First-principles data

Co on Pt(111)-supported pseudomorphic bilayer Ru (one adatom); r2SCAN+rVV10 (remark: the added element's arrangement is assumed); distance to the nearest Ru atom (at the easiest hop's saddle): 2.36 Å; height above the clean surface's outermost atom (at the easiest hop's saddle): 1.75 Å; Bader charge (at the easiest hop's saddle): 0.16 e; magnitude of its Hirshfeld spin moment (at the easiest hop's saddle): 2.30 μB
lone Ti adatom on stepped Ru(0001) at the B step (triangular microfacet); DFT (PBEsol); distance to the nearest Ru atom (at the step's foot): 2.39 Å; Bader charge (at the step's foot): 1.10 e; magnitude of its Hirshfeld spin moment (at the step's foot): 0.00 μB